First-principles data

## trigonal LaTiTaO₆ (space group P312)
DFT (r2SCAN) results
theoretical density: 6.32 g/cm³
decomposition energy ΔEd (compound minus competing phases): 21 meV atom⁻¹
E_coh per atom: 7.19 eV atom⁻¹

## orthorhombic NbVO₂F₆ (space group Amm2)
r2SCAN+rVV10 results
theoretical density: 3.90 g/cm³
E_coh per atom: 5.33 eV atom⁻¹